Relaxed structures from a DFT study of Ir on Zn's site in Zn2SnO4 (P4122)

They can include metastable forms and reference structures, such as a clean host or a free molecule. Learned potentials proposed many of the starting structures, and made any amorphous part.

A periodic cell (IrO64Sn16Zn31, charge -1), relaxed in r2SCAN with forces of up to 0.16 eV/Å left:
112
Lattice="6.133 6.133 -8.6148 6.133 -6.133 -8.6148 -6.133 6.133 -8.6148" pbc="T T T"
O 6.086 4.583 -23.624
Zn 4.829 6.197 -23.642
O 4.547 3.176 -21.643
O 4.571 6.015 -21.598
Zn 6.09 4.604 -21.492
O 7.743 3.136 -21.432
O 2.936 4.546 -19.486
Sn 7.592 3.021 -19.364
O 6.198 4.508 -19.408
O 6.211 1.538 -19.325
O 9.098 1.546 -19.274
O 2.931 1.576 -19.293
O 2.966 7.729 -19.35
Zn 4.563 4.562 -18.306
O 1.569 0.07 -17.277
O 7.733 0.054 -17.286
O 1.602 2.936 -17.319
O 7.742 2.912 -17.302
O 1.58 6.196 -17.314
Zn 0.02 7.517 -17.254
Sn 3.089 7.564 -17.282
O 1.593 9.066 -17.332
O 4.592 0.034 -17.213
Zn 0.036 1.428 -17.209
Sn 3.097 1.424 -17.213
Zn 6.141 1.355 -17.226
Sn 9.231 1.424 -17.201
O 4.598 2.93 -17.185
O 4.576 6.183 -17.188
O 10.751 0.071 -17.14
Zn 7.674 4.563 -16.157
Zn 1.555 4.575 -16.15
O 3.349 1.528 -15.206
O -0.056 7.739 -15.163
O 3.216 7.698 -15.198
Zn 4.752 0.013 -15.075
O 6.139 1.565 -15.138
O 9.384 1.594 -15.139
O -0.023 1.745 -15.124
Sn 4.718 3.041 -15.099
Sn -1.451 3.164 -15.082
O -0.091 4.678 -15.069
Zn 4.746 6.115 -15.105
Zn -1.411 6.199 -15.101
Sn -1.435 9.233 -15.117
O 9.335 -1.574 -15.011
O 3.222 4.561 -15.031
O 6.071 4.563 -15.028
Zn 7.725 1.57 -13.997
Zn 1.57 7.691 -14.042
Ir 1.178 1.405 -13.494
O 4.587 -0.108 -12.959
O 4.539 3.213 -13.025
O -1.62 3.274 -13.017
Sn 3.052 4.717 -12.971
O -1.598 6.124 -12.991
O 4.57 6.068 -12.998
Sn 3.148 -1.54 -12.901
Zn 6.162 -1.382 -12.943
Sn 9.188 -1.441 -12.944
O 7.705 -0.056 -12.88
O 7.696 3.227 -12.854
O 1.422 3.416 -12.93
Zn 6.119 4.745 -12.926
Zn -0.023 4.877 -12.939
O 1.592 6.137 -12.862
O 7.713 -2.936 -12.849
O 1.564 -0.316 -12.745
Zn -1.393 1.565 -11.958
Zn 4.552 1.554 -11.898
Zn 4.596 7.642 -11.834
Zn -1.552 7.698 -11.816
O 2.92 4.526 -10.895
O -3.223 4.579 -10.855
Sn 7.581 -3.068 -10.769
O 2.957 -1.632 -10.829
O 6.21 -1.569 -10.834
Zn 7.525 0.011 -10.792
Sn 1.388 3.05 -10.835
Sn 7.575 3.063 -10.788
O 0.051 4.577 -10.824
O 6.19 4.567 -10.829
Zn 1.405 6.107 -10.762
O 6.205 -4.565 -10.704
Zn 1.343 -0.055 -10.678
O 2.9 1.571 -10.732
O 6.19 1.571 -10.747
O 0.04 1.546 -10.593
Zn 4.605 -1.55 -9.689
Zn -1.563 4.568 -9.711
Zn 4.567 4.601 -9.711
Sn 3.073 1.465 -8.659
O 1.597 2.949 -8.737
O 1.592 0.058 -8.648
O 4.569 0.093 -8.602
Zn 0.018 1.383 -8.579
O 4.562 2.953 -8.565
O 4.569 -3.193 -8.534
O -1.575 2.932 -8.544
Zn 1.555 4.569 -7.554
Zn -4.559 4.591 -7.529
O 3.205 1.604 -6.58
O -0.052 1.558 -6.526
Sn -1.426 3.058 -6.488
O 3.175 -1.524 -6.387
O -2.921 4.511 -6.363
O -0.059 4.563 -6.418
Zn 1.567 1.558 -5.401
O -1.523 3.135 -4.402
Sn 3.042 -1.397 -4.307
O 1.541 -0.037 -4.255
Zn 1.375 -0.005 -2.132

A periodic cell (IrO64Sn16Zn31, charge -1, atomic moments summing to 2 μB), relaxed in r2SCAN with forces of up to 0.17 eV/Å left:
112
Lattice="6.133 6.133 -8.6148 6.133 -6.133 -8.6148 -6.133 6.133 -8.6148" pbc="T T T"
Zn 4.721 6.107 -23.699
O 6.074 4.567 -23.629
O 4.556 3.2 -21.621
O 4.572 6.067 -21.599
Zn 6.104 4.691 -21.513
O 7.716 3.173 -21.439
O 2.926 4.559 -19.468
Sn 7.561 3.057 -19.368
O 6.181 4.55 -19.418
O 2.93 1.579 -19.313
O 6.187 1.56 -19.32
O 9.058 1.566 -19.295
O 2.932 7.712 -19.308
Zn 4.563 4.575 -18.304
O 1.577 0.059 -17.291
O 7.696 0.053 -17.279
O 1.59 2.926 -17.316
O 7.702 2.921 -17.302
O 1.57 6.187 -17.285
O 1.578 9.064 -17.314
O 10.686 0.043 -17.183
O 4.574 0.05 -17.182
Sn 3.085 1.434 -17.248
Zn 6.133 1.364 -17.223
Sn 9.194 1.425 -17.228
O 4.571 2.936 -17.158
O 4.57 6.196 -17.179
Zn 0.005 7.503 -17.233
Sn 3.067 7.568 -17.237
Zn 7.689 4.573 -16.157
Zn 1.564 4.567 -16.144
O -0.155 1.557 -15.241
O 3.297 1.565 -15.199
O 9.318 1.583 -15.161
O 3.213 7.711 -15.165
Zn 4.753 0.007 -15.069
O 6.088 1.57 -15.129
Sn -1.468 3.089 -15.098
Sn 4.724 3.084 -15.083
Zn -1.379 6.139 -15.08
Zn 4.76 6.144 -15.085
O -0.054 7.696 -15.139
Sn -1.427 9.196 -15.081
O 3.204 -1.587 -14.976
O 6.073 -1.558 -15.015
O 9.337 -1.584 -14.991
O -0.066 4.566 -15.03
O 3.215 4.563 -14.991
O 6.084 4.589 -15.018
Ir 1.5 1.507 -13.953
Zn 7.689 1.563 -13.998
Zn 1.564 7.694 -14.012
O 4.579 -2.947 -13.003
O 4.555 -0.068 -12.965
O -1.582 3.206 -13.022
O 4.555 3.216 -13.008
O -1.563 6.079 -12.98
O 4.587 6.092 -12.979
Sn 3.089 -1.483 -12.898
Zn 6.137 -1.366 -12.923
Sn 9.195 -1.432 -12.921
O 7.699 -0.055 -12.866
Sn -3.064 4.704 -12.919
Sn 3.082 4.735 -12.914
Zn 0.004 4.782 -12.926
Zn 6.14 4.766 -12.921
O 1.574 6.105 -12.863
O 7.713 -2.929 -12.843
O 1.551 -0.186 -12.766
O 7.708 3.213 -12.843
O 1.556 3.328 -12.801
Zn -1.539 1.561 -11.86
Zn 4.556 1.567 -11.855
Zn -1.553 7.687 -11.841
Zn 4.573 7.689 -11.83
O -3.205 4.555 -10.853
Sn 7.567 -3.063 -10.772
O 2.938 -1.61 -10.829
O 6.194 -1.564 -10.827
Zn 7.508 0.005 -10.769
Sn 7.563 3.064 -10.772
O 0.053 4.585 -10.81
O 2.937 4.575 -10.838
O 6.196 4.572 -10.827
Zn 1.379 6.14 -10.77
O 6.198 -4.57 -10.716
Zn 1.363 -0.01 -10.727
O 0.06 1.577 -10.706
O 2.921 1.59 -10.684
O 6.186 1.566 -10.722
Sn 1.431 3.089 -10.747
Zn 4.58 -1.559 -9.694
Zn -1.561 4.576 -9.695
Zn 4.579 4.569 -9.699
Zn 6.122 -4.777 -8.656
O 1.568 0.061 -8.665
O 1.58 2.931 -8.682
O 4.528 -3.196 -8.551
O 4.569 0.06 -8.566
Zn 0 1.383 -8.613
Sn 3.071 1.436 -8.62
O -1.575 2.93 -8.534
O 4.562 2.926 -8.534
Zn -4.57 4.585 -7.529
Zn 1.557 4.579 -7.53
O -0.05 1.572 -6.522
O 3.211 1.577 -6.547
Sn -1.426 3.07 -6.465
O 3.195 -1.553 -6.381
Zn 1.563 1.559 -5.391
O 1.573 -0.05 -4.252
Zn 1.393 -0.006 -2.155

A periodic cell (IrO64Sn16Zn31, atomic moments summing to 2.7 μB), relaxed in r2SCAN with forces of up to 0.38 eV/Å left:
112
Lattice="6.133 6.133 -8.6148 6.133 -6.133 -8.6148 -6.133 6.133 -8.6148" pbc="T T T"
Zn 4.703 6.114 -23.71
O 6.072 4.576 -23.631
O 4.556 3.202 -21.623
O 4.578 6.068 -21.599
Sn 3.07 4.701 -21.533
Zn 6.122 4.705 -21.523
O 7.718 3.177 -21.442
O 2.93 4.562 -19.468
Sn 7.561 3.055 -19.375
O 6.186 4.55 -19.423
O 2.929 1.582 -19.31
O 6.186 1.559 -19.329
O 9.055 1.567 -19.303
O 2.938 7.715 -19.302
Zn 4.57 4.579 -18.302
O 1.572 0.065 -17.29
O 7.693 0.052 -17.283
O 1.586 2.927 -17.319
O 7.697 2.923 -17.311
O 1.574 6.19 -17.278
O 1.583 9.063 -17.315
O 4.57 0.052 -17.187
O 10.677 0.051 -17.195
Sn 3.079 1.437 -17.246
Zn 6.131 1.368 -17.229
Sn 9.184 1.432 -17.237
O 4.569 2.936 -17.155
O 4.569 6.196 -17.176
Zn 0.006 7.506 -17.23
Sn 3.071 7.57 -17.231
Zn 7.68 4.571 -16.158
Zn 1.562 4.565 -16.141
O -0.18 1.568 -15.263
O 3.308 1.564 -15.207
O 9.31 1.581 -15.169
O 3.213 7.711 -15.162
Zn 4.763 0.001 -15.073
O 6.088 1.571 -15.132
Sn -1.483 3.094 -15.104
Sn 4.718 3.08 -15.079
Zn -1.37 6.144 -15.073
Zn 4.753 6.141 -15.077
O -0.054 7.703 -15.132
Sn -1.427 9.201 -15.079
O 3.206 -1.585 -14.973
O 6.076 -1.563 -15.016
O 9.338 -1.579 -14.989
O -0.071 4.562 -15.029
O 3.212 4.56 -14.987
O 6.078 4.582 -15.019
Ir 1.477 1.497 -13.995
Zn 7.686 1.563 -13.995
Zn 1.565 7.687 -14.007
O 4.577 -2.945 -13.005
O 4.561 -0.07 -12.964
O -1.582 3.206 -13.028
O 4.559 3.211 -13.005
O -1.568 6.077 -12.978
O 4.579 6.084 -12.975
Sn 3.094 -1.483 -12.895
Zn 6.142 -1.368 -12.921
O 7.707 -0.055 -12.866
Sn -3.064 4.7 -12.922
Sn 3.081 4.718 -12.913
Zn -0.001 4.77 -12.922
Zn 6.139 4.761 -12.921
O 1.573 6.089 -12.867
O 7.717 -2.923 -12.839
O 7.711 3.212 -12.837
O 1.567 3.31 -12.782
O 1.576 -0.176 -12.743
Zn -1.536 1.562 -11.86
Zn 4.566 1.56 -11.846
Zn -1.556 7.689 -11.845
Zn 4.572 7.688 -11.836
O -3.203 4.557 -10.857
Sn 7.572 -3.059 -10.77
O 2.937 -1.609 -10.829
O 6.198 -1.56 -10.822
Zn 7.517 0.006 -10.765
Sn 7.571 3.067 -10.769
O 0.053 4.574 -10.812
O 2.936 4.573 -10.838
O 6.2 4.571 -10.823
Zn 1.371 6.133 -10.772
O 6.2 -4.564 -10.726
Zn 1.369 -0.018 -10.715
O 0.066 1.573 -10.706
O 2.925 1.585 -10.676
O 6.194 1.568 -10.714
Sn 1.436 3.083 -10.744
Zn 4.579 -1.552 -9.691
Zn -1.561 4.573 -9.694
Zn 4.58 4.566 -9.699
Zn 6.11 -4.767 -8.673
O 1.572 0.064 -8.655
O 1.582 2.929 -8.684
O 4.519 -3.195 -8.554
O 4.568 0.063 -8.558
Zn 0 1.38 -8.612
Sn 3.073 1.441 -8.611
O -1.574 2.93 -8.529
O 4.564 2.928 -8.529
Zn -4.569 4.589 -7.531
Zn 1.558 4.577 -7.533
O -0.054 1.57 -6.518
O 3.213 1.582 -6.543
Sn -1.429 3.068 -6.464
O 3.186 -1.554 -6.381
Zn 1.561 1.562 -5.388
O 1.574 -0.054 -4.254
Zn 1.392 -0.001 -2.159

A periodic cell (IrO64Sn16Zn31, charge +2, atomic moments summing to 0.9 μB), relaxed in r2SCAN with forces of up to 0.42 eV/Å left:
112
Lattice="6.133 6.133 -8.6148 6.133 -6.133 -8.6148 -6.133 6.133 -8.6148" pbc="T T T"
Zn 4.86 6.187 -23.669
O 6.12 4.611 -23.644
O 4.599 3.255 -21.629
Zn 6.18 4.85 -21.561
O 4.61 6.113 -21.586
O 7.709 3.314 -21.474
Sn 3.111 4.731 -21.541
O 2.939 4.554 -19.476
O 6.231 4.643 -19.46
O 2.938 1.584 -19.399
O 6.219 1.63 -19.351
Sn 7.598 3.123 -19.396
O 9.082 1.614 -19.304
O 2.921 7.699 -19.29
Zn 4.582 4.584 -18.339
Sn 3.098 1.393 -17.38
O 1.577 2.874 -17.383
O 7.761 0.096 -17.271
Zn 0.047 1.406 -17.267
Zn 6.178 1.389 -17.268
O 7.743 2.954 -17.318
O 1.55 6.181 -17.285
O 1.568 9.057 -17.322
O 4.623 0.065 -17.25
O 10.77 0.104 -17.158
Sn 9.256 1.473 -17.222
O 4.543 2.929 -17.156
Sn 3.048 7.554 -17.219
O 4.527 6.132 -17.097
Zn 1.407 4.537 -16.267
Zn 7.699 4.561 -16.128
O 3.289 1.328 -15.316
Zn 4.847 -0.066 -15.153
O 6.125 1.556 -15.145
O 9.444 1.574 -15.144
Sn 4.7 2.971 -15.116
Zn -1.392 6.17 -15.067
Zn 4.82 6.188 -15.067
O -0.046 7.73 -15.128
O 3.221 7.658 -15.141
Sn -1.4 9.246 -15.078
O 9.39 -1.531 -14.99
O 0.171 1.664 -14.982
Sn -1.375 3.084 -15.021
O 5.958 4.521 -14.951
O -0.09 4.634 -15.002
O 2.727 3.903 -14.873
Zn 7.757 1.558 -14
Ir 2.002 1.984 -13.974
Zn 1.557 7.749 -14.007
O 3.919 2.726 -13.122
O 4.534 -2.945 -13.023
Sn 3.089 -1.384 -12.972
O 4.626 -0.086 -12.999
O 1.667 0.183 -13.049
O -1.601 3.222 -12.967
O 4.516 5.949 -13.048
O -1.599 6.103 -12.97
O 7.729 -2.885 -12.87
Zn 6.171 -1.382 -12.941
O 7.732 -0.044 -12.875
O 7.657 3.219 -12.855
Sn 2.967 4.69 -12.881
Zn 6.192 4.823 -12.929
O 1.559 6.12 -12.859
Zn -0.073 4.852 -12.847
O 1.308 3.298 -12.691
Zn -1.524 7.745 -11.892
Zn 4.554 7.692 -11.883
Zn -1.546 1.575 -11.82
Zn 4.541 1.411 -11.727
O 2.927 -1.489 -10.889
O 6.133 4.529 -10.903
O -3.24 4.551 -10.858
Sn 7.561 -3.073 -10.829
O 6.191 -1.571 -10.83
Zn 7.523 -0.014 -10.777
Sn 7.552 3.049 -10.777
O 2.927 4.542 -10.838
Zn 1.4 0.046 -10.713
O 6.183 1.546 -10.712
O 0.058 4.629 -10.745
Zn 1.384 6.183 -10.738
O 0.041 1.571 -10.64
O 2.867 1.576 -10.622
Sn 1.383 3.1 -10.624
Zn 4.584 -1.544 -9.687
Zn -1.597 4.54 -9.685
Zn 4.59 4.594 -9.658
O -4.559 6.18 -8.747
O 1.549 0.063 -8.59
O 4.555 0.071 -8.561
Zn -0.021 1.347 -8.578
Sn 3.057 1.444 -8.556
Zn 6.123 1.386 -8.609
O 1.579 2.945 -8.605
O 4.633 -3.197 -8.494
O -1.584 2.892 -8.522
O 4.555 2.944 -8.527
Zn -4.549 4.598 -7.567
Zn 1.615 4.622 -7.501
O -0.037 1.568 -6.481
O 3.241 1.6 -6.511
Sn -1.426 3.057 -6.461
O 3.187 -1.6 -6.367
O -2.904 4.54 -6.413
O -0.03 4.541 -6.421
Zn 1.605 1.605 -5.375
Sn 3.059 -1.434 -4.31
O 1.572 -0.041 -4.282
Zn 1.343 -0.015 -2.186
O 0.05 1.549 -2.179

A periodic cell (IrO64Sn16Zn31, charge +4, atomic moments summing to 2.8 μB), relaxed in r2SCAN with forces of up to 0.30 eV/Å left:
112
Lattice="6.133 6.133 -8.6148 6.133 -6.133 -8.6148 -6.133 6.133 -8.6148" pbc="T T T"
Zn 4.743 6.114 -23.706
O 6.118 4.645 -23.615
O 4.594 3.25 -21.626
O 4.644 6.11 -21.617
O 7.699 3.338 -21.466
Sn 3.105 4.735 -21.54
Zn 6.109 4.728 -21.523
O 2.942 4.561 -19.481
O 6.228 4.638 -19.458
O 2.932 1.586 -19.415
Sn 7.595 3.114 -19.377
O 6.216 1.624 -19.341
O 9.082 1.612 -19.312
O 2.925 7.702 -19.295
Zn 4.568 4.594 -18.329
Sn 3.09 1.39 -17.408
O 1.567 2.868 -17.391
O 7.76 0.085 -17.273
Zn 6.176 1.37 -17.263
O 7.746 2.95 -17.304
O 1.55 6.188 -17.292
O 1.57 9.064 -17.323
O 4.605 0.062 -17.23
O 10.775 0.103 -17.158
Sn 9.247 1.464 -17.236
O 4.521 2.92 -17.152
Sn 3.048 7.559 -17.223
O 4.526 6.135 -17.094
Zn 1.385 4.549 -16.297
Zn 7.677 4.566 -16.118
O 3.249 1.319 -15.297
Zn 4.826 -0.08 -15.153
O 6.104 1.541 -15.141
O 9.473 1.565 -15.146
Sn 4.716 2.982 -15.131
Zn 4.82 6.203 -15.069
O -0.034 7.741 -15.125
O 3.219 7.666 -15.138
Sn -1.395 9.242 -15.08
O 9.386 -1.535 -14.993
Sn -1.44 3.137 -15.049
O -0.092 4.622 -14.998
Zn -1.377 6.19 -15.048
O 0.363 1.793 -14.942
O 2.702 3.885 -14.868
O 5.95 4.53 -14.945
Zn 7.745 1.567 -13.992
Ir 2.009 2.014 -13.996
Zn 1.562 7.741 -14.007
O 1.792 0.371 -13.066
O 3.887 2.71 -13.139
O 4.524 5.953 -13.053
O 4.547 -2.967 -13.024
O 4.615 -0.093 -12.995
O -1.583 3.213 -12.991
O -1.586 6.094 -12.968
O 7.728 -2.871 -12.884
Sn 3.135 -1.446 -12.946
Zn 6.185 -1.376 -12.947
O 7.738 -0.034 -12.881
O 7.665 3.224 -12.861
Sn 2.981 4.715 -12.87
Zn 6.202 4.828 -12.928
O 1.544 6.102 -12.861
Zn -0.081 4.831 -12.842
O 1.318 3.251 -12.7
Zn -1.521 7.732 -11.888
Zn 4.561 7.677 -11.887
Zn -1.548 1.565 -11.821
Zn 4.541 1.396 -11.706
O 2.916 -1.476 -10.886
O 6.137 4.534 -10.907
O -3.233 4.556 -10.859
Sn 7.563 -3.064 -10.848
O 6.191 -1.565 -10.84
Zn 7.524 -0.004 -10.779
Sn 7.556 3.052 -10.779
O 2.921 4.521 -10.845
O 0.057 4.609 -10.765
O 6.183 1.552 -10.715
Zn 1.372 6.175 -10.738
Zn 1.394 0.021 -10.636
O 0.051 1.555 -10.65
O 2.86 1.565 -10.614
Sn 1.383 3.091 -10.589
Zn 4.604 -1.525 -9.683
Zn -1.6 4.536 -9.685
Zn 4.6 4.577 -9.667
Zn 6.159 -4.732 -8.754
O -4.573 6.191 -8.738
O 1.546 0.064 -8.574
Zn -0.027 1.349 -8.568
Zn 6.128 1.396 -8.612
O 1.58 2.936 -8.585
O 4.656 -3.217 -8.494
O 4.563 0.069 -8.542
Sn 3.063 1.438 -8.539
O -1.58 2.896 -8.525
O 4.558 2.946 -8.523
Zn -4.559 4.594 -7.568
Zn 1.6 4.616 -7.493
O -0.031 1.571 -6.483
O 3.257 1.6 -6.5
Sn -1.421 3.053 -6.468
O 3.166 -1.585 -6.366
O -2.917 4.549 -6.39
O -0.042 4.55 -6.415
Zn 1.608 1.609 -5.38
Sn 3.057 -1.425 -4.305
O 1.577 -0.033 -4.287
Zn 1.356 -0.02 -2.202
O 0.06 1.547 -2.201

A periodic cell (IrO160Sn40Zn79, charge +1), relaxed in r2SCAN:
280
Lattice="6.133 12.266 -8.6148 6.133 12.266 8.6148 12.266 -6.133 -8.6148" pbc="T T T"
O 18.328 7.685 -15.144
Zn 16.98 6.115 -15.046
O 16.819 3.211 -13.008
O 16.826 6.076 -12.969
O 16.815 9.333 -12.984
Sn 15.324 4.695 -12.916
O 13.829 6.073 -12.865
Zn 18.398 10.896 -12.911
O 13.844 9.341 -12.834
O 19.969 9.336 -12.845
Zn 16.833 7.678 -11.819
Zn 13.646 0.004 -10.771
Sn 13.696 3.062 -10.768
O 12.323 4.562 -10.822
O 15.19 4.553 -10.849
Zn 13.638 6.129 -10.762
Sn 13.698 9.197 -10.762
Sn 19.83 9.197 -10.768
O 12.329 10.701 -10.824
O 15.192 10.687 -10.844
O 18.458 10.699 -10.822
Zn 19.776 12.266 -10.766
O 12.324 1.559 -10.714
O 15.195 1.574 -10.686
O 12.323 7.699 -10.714
O 15.188 7.707 -10.679
O 18.459 7.696 -10.713
O 18.46 13.831 -10.716
O 21.33 13.848 -10.687
Zn 10.702 4.578 -9.697
Zn 16.838 4.578 -9.695
Zn 10.719 10.689 -9.698
Zn 16.841 10.708 -9.689
O 13.836 0.053 -8.671
O 13.841 2.922 -8.697
O 13.833 6.19 -8.665
O 7.716 9.075 -8.699
O 13.842 9.058 -8.693
O 13.84 12.321 -8.667
O 19.967 12.326 -8.669
O 7.668 12.376 -8.664
O 19.976 15.191 -8.699
Ir 12.265 -4.635 -8.612
O 10.7 0.051 -8.557
Zn 12.267 1.379 -8.614
Sn 15.336 1.438 -8.616
O 10.699 6.191 -8.56
O 16.833 6.192 -8.561
Zn 12.267 7.505 -8.612
Zn 18.401 7.507 -8.613
Sn 9.202 7.566 -8.614
Sn 15.332 7.565 -8.608
O 10.707 12.309 -8.563
O 16.837 12.324 -8.559
Zn 12.286 13.636 -8.607
Zn 18.401 13.641 -8.614
Sn 15.339 13.699 -8.618
Sn 21.466 13.7 -8.618
O 10.692 2.926 -8.533
O 10.691 9.06 -8.53
O 16.821 9.059 -8.529
O 16.823 15.196 -8.531
Zn 13.822 -1.526 -7.512
Zn 7.691 4.574 -7.544
Zn 13.823 4.571 -7.541
Zn 7.678 10.702 -7.527
Zn 13.824 10.703 -7.539
Zn 19.953 10.704 -7.546
Zn 19.941 16.823 -7.535
O 9.338 13.849 -6.558
O 9.331 -4.555 -6.537
Zn 10.89 0.006 -6.456
O 9.344 1.573 -6.547
O 12.209 1.563 -6.515
O 15.474 1.578 -6.545
Sn 10.835 3.068 -6.463
Zn 10.89 6.132 -6.461
Zn 17.023 6.132 -6.461
O 6.077 7.708 -6.52
O 9.34 7.715 -6.545
O 12.207 7.699 -6.513
O 15.476 7.708 -6.538
O 18.34 7.698 -6.513
Sn 4.698 9.199 -6.46
Sn 10.834 9.2 -6.461
Sn 16.968 9.199 -6.46
Zn 10.895 12.265 -6.454
Zn 17.023 12.266 -6.461
O 12.205 13.833 -6.52
O 15.473 13.84 -6.546
O 18.338 13.832 -6.513
O 21.606 13.847 -6.547
Sn 10.839 15.339 -6.458
Sn 16.963 15.333 -6.461
Zn 17.016 18.398 -6.461
Sn 10.801 -3.058 -6.416
O 9.329 -1.58 -6.372
O 12.196 -1.585 -6.408
O 9.338 4.554 -6.38
O 12.21 4.566 -6.406
O 15.473 4.558 -6.375
O 6.061 10.714 -6.413
O 9.333 10.696 -6.386
O 12.207 10.7 -6.405
O 15.473 10.684 -6.374
O 18.341 10.699 -6.404
O 12.207 16.837 -6.409
O 15.467 16.82 -6.379
O 18.335 16.833 -6.403
O 21.601 16.83 -6.382
Zn 7.696 1.559 -5.392
Zn 13.829 1.56 -5.387
Zn 7.695 7.687 -5.389
Zn 13.826 7.686 -5.391
Zn 7.722 13.825 -5.377
Zn 13.829 13.821 -5.389
Zn 19.958 13.821 -5.391
Zn 19.931 19.96 -5.366
O 10.699 -0.062 -4.362
O 4.554 3.21 -4.396
O 10.69 3.206 -4.394
O 16.826 3.211 -4.388
O 4.572 6.08 -4.365
O 10.702 6.073 -4.361
O 16.838 6.074 -4.35
O 10.686 9.344 -4.394
O 16.827 9.335 -4.382
O 10.694 12.209 -4.365
O 16.833 12.202 -4.354
O 10.681 15.471 -4.393
O 16.819 15.473 -4.391
O 10.698 18.34 -4.363
O 16.829 18.341 -4.363
Zn 6.13 -1.374 -4.305
Sn 9.192 -1.423 -4.292
O 7.695 -0.053 -4.252
O 13.83 -0.06 -4.259
Sn 9.2 4.699 -4.309
Sn 15.334 4.699 -4.306
Zn 6.138 4.758 -4.311
Zn 12.267 4.756 -4.309
O 7.701 6.075 -4.255
Sn 9.195 10.833 -4.311
Sn 15.331 10.832 -4.309
Zn 6.129 10.888 -4.302
Zn 12.263 10.892 -4.306
Zn 18.398 10.896 -4.313
O 7.692 12.209 -4.263
O 13.832 12.205 -4.253
O 19.966 12.204 -4.251
Sn 9.199 16.968 -4.305
Zn 12.266 17.025 -4.306
Sn 15.328 16.966 -4.31
Zn 18.392 17.023 -4.304
O 13.83 18.343 -4.251
O 7.711 3.203 -4.225
O 13.849 3.206 -4.221
O 13.837 6.076 -4.249
O 7.706 9.341 -4.23
O 13.849 9.334 -4.221
O 19.982 9.334 -4.241
O 13.841 15.47 -4.226
O 19.976 15.466 -4.224
Zn 4.592 1.564 -3.248
Zn 10.713 1.565 -3.235
Zn 4.58 7.697 -3.235
Zn 10.71 7.694 -3.238
Zn 16.807 7.689 -3.238
Zn 10.711 13.826 -3.232
Zn 16.842 13.83 -3.237
Zn 10.711 19.96 -3.237
Zn 16.843 19.957 -3.234
Sn 7.57 3.065 -2.156
Sn 13.699 3.065 -2.154
O 2.936 4.553 -2.24
O 6.196 4.567 -2.212
O 9.06 4.555 -2.239
O 12.326 4.565 -2.208
O 15.197 4.564 -2.229
Zn 7.513 6.135 -2.156
Zn 13.634 6.13 -2.16
Sn 7.566 9.198 -2.157
Sn 13.693 9.204 -2.156
Sn 19.862 9.208 -2.193
O 6.191 10.7 -2.209
O 9.056 10.693 -2.242
O 12.326 10.703 -2.207
O 15.198 10.682 -2.234
O 18.469 10.682 -2.201
Zn 7.51 12.264 -2.151
Zn 13.642 12.271 -2.155
Sn 13.698 15.333 -2.156
O 9.055 16.821 -2.239
O 12.324 16.834 -2.209
O 15.19 16.822 -2.239
Zn 13.641 18.399 -2.152
Sn 13.701 21.461 -2.156
Zn 7.51 0.002 -2.15
O 2.932 1.577 -2.073
O 6.188 1.568 -2.091
O 9.063 1.576 -2.072
O 6.192 7.699 -2.101
O 9.063 7.714 -2.073
O 12.326 7.7 -2.095
O 15.193 7.715 -2.052
O 18.468 7.685 -2.08
O 9.059 13.843 -2.076
O 12.324 13.833 -2.101
O 15.195 13.842 -2.071
O 12.323 19.969 -2.096
O 15.196 19.982 -2.068
Zn 4.59 4.594 -1.083
Zn 10.704 4.576 -1.083
Zn 16.848 4.573 -1.091
Zn 10.701 10.714 -1.085
Zn 16.842 10.734 -1.1
Zn 10.704 16.847 -1.084
O 1.55 2.898 -0.082
O 7.71 2.923 -0.085
O 7.697 6.193 -0.056
O 7.71 9.061 -0.086
O 13.849 9.077 -0.079
O 7.702 12.326 -0.053
O 13.835 12.328 -0.056
O 7.71 15.191 -0.084
O 13.844 15.194 -0.086
O 13.832 18.464 -0.053
Sn 3.116 1.431 -0.012
O 13.821 6.178 -0.05
Zn 6.134 7.513 0
Zn 12.244 7.512 -0.006
Sn 9.196 7.567 -0.002
Sn 15.28 7.563 0.016
Zn 12.266 13.646 -0.002
Sn 9.203 13.7 -0.005
Sn 15.334 13.703 -0.002
Zn 12.267 19.778 -0.001
O 4.548 2.943 0.081
O 4.567 6.195 0.058
O 10.695 6.191 0.053
O 16.862 6.243 0.054
O 16.846 9.03 0.088
O 4.556 9.065 0.083
O 10.687 9.064 0.079
O 10.702 12.326 0.051
O 10.688 15.198 0.077
O 10.702 18.464 0.051
O 10.684 21.344 0.084
Zn 7.69 4.573 1.07
Zn 7.687 10.705 1.069
Zn 13.808 10.728 1.082
O 6.076 7.705 2.101
O 9.338 7.711 2.068
O 12.206 7.702 2.092
Sn 10.828 9.201 2.149
O 9.345 13.844 2.066
O 12.209 13.834 2.098
Sn 10.837 15.336 2.145
Zn 10.897 18.403 2.148
O 3.2 4.551 2.236
Zn 4.762 6.14 2.157
Sn 4.701 9.203 2.153
O 6.076 10.703 2.21
O 9.336 10.689 2.234
O 12.202 10.701 2.213
Zn 10.889 12.269 2.151
O 9.34 16.823 2.229
O 12.208 16.837 2.205
Zn 7.695 7.688 3.225
Zn 7.7 13.815 3.21
O 10.689 9.339 4.222
Sn 9.201 10.829 4.301
Zn 6.136 10.886 4.304
O 10.697 12.207 4.254
Sn 9.207 16.976 4.293
O 7.712 9.341 4.393
O 7.702 12.211 4.361
O 6.204 10.711 6.416
O 9.06 10.697 6.382
Zn 7.549 12.246 6.438
